[transition-state theory on ωB97M-V//r2SCAN+rVV10] a-Si3N4 slab terminated by NH2 (4.3 nm⁻²) and NH (4.3 nm⁻²), reaction N-H* + Mo(NtBu)2(NMe2)2 → N-Mo(NtBu)2(NMe2)* + HNMe2 (Mo(NtBu)2(NMe2)2 = bis(tert-butylimido)bis(dimethylamido)molybdenum) at a full inhibitor layer of acetylacetone (enol) (bound by Hacac + NH2* → C5H7O2* + NH3; 3.4 per nm²), less one molecule per cell,, 1.16 nm² slab cell, gas phase at 10 Pa (remark: not checked against measurements; crowded by its periodic images; from a constrained structure, not a true saddle; its edge-sharing tetrahedra may be unusually reactive; one patch of a glass that a learned potential made; the slab has a lower form; with estimated vibrations): Arrhenius activation energy of the reaction from the adsorbed state (250 °C) = 3.23 eV, log10 of the rate constant of the reaction from the adsorbed state in s⁻¹ (250 °C) = -20.4
[transition-state theory on HSE06-D3(BJ)//r2SCAN+rVV10] methylated amorphous SiO2 (a model of SiOCH), with 2.8 Si-CH3 and 1.4 OH per nm², carrying the product of O-H* + Ru(PhEt)(Et-chd) → O-Ru(PhEt)(Et-chd·H)*, reaction Ru(PhEt)(Et-chd·H)* + H2 → Ru(Et-chd·H)(H2)* + PhEt (with further changes of bonds), 1.45 nm² slab cell, gas phase at 10 Pa (remark: not checked against measurements; a lower path may exist; a structure isn't fully relaxed; an unconfirmed saddle; one patch of a glass that a learned potential made; the saddle may be that of another motion; the slab may have a lower form; with estimated vibrations): Arrhenius activation energy of the reaction from the adsorbed state (250 °C) = 1.06 eV, log10 of the rate constant of the reaction from the adsorbed state in s⁻¹ (250 °C) = -0.5, log10 of the reaction probability per collision (250 °C) = -12.4
[transition-state theory on HSE06-D3(BJ)//r2SCAN+rVV10] amorphous HfO2 surface with an OH density of 6.7 nm⁻², reaction O-H* + MoO2Cl2 → O-MoO2Cl* + HCl at a full inhibitor layer of butanethiol (bound by BuSH + OH* → C4H9S* + H2O; 3.3 per nm²), less one molecule per cell,, 1.19 nm² slab cell, gas phase at 10 Pa (remark: not checked against measurements; one patch of a glass that a learned potential made; with estimated vibrations): Arrhenius activation energy of the reaction from the adsorbed state (400 °C) = 0.58 eV, log10 of the rate constant of the reaction from the adsorbed state in s⁻¹ (400 °C) = 8.9, log10 of the reverse rate constant in s⁻¹ (400 °C) = 10.9, Arrhenius activation energy of desorption of the gaseous product (400 °C) = 0.37 eV, log10 of the rate constant of desorption of the gaseous product in s⁻¹ (400 °C) = 12.9, log10 of the reaction probability per collision (400 °C) = -0.1
[transition-state theory on optB88-vdW//r2SCAN+rVV10] amorphous Al2O3 surface with an OH density of 7.2 nm⁻², reaction [C2H5O]* + MoO2Cl2 → Cl* + [C2H5O]MoO2Cl at a full inhibitor layer of ethanol (bound by EtOH + OH* → C2H5O* + H2O; 5.4 per nm²), less one molecule per cell,, 1.11 nm² slab cell, gas phase at 10 Pa (remark: not checked against measurements; one patch of a glass that a learned potential made; the slab has a lower form; with estimated vibrations): Arrhenius activation energy of the reaction from the adsorbed state (400 °C) = 0.54 eV, log10 of the rate constant of the reaction from the adsorbed state in s⁻¹ (400 °C) = 9.4, log10 of the reverse rate constant in s⁻¹ (400 °C) = 10.7, log10 of the reaction probability per collision (400 °C) = -1.4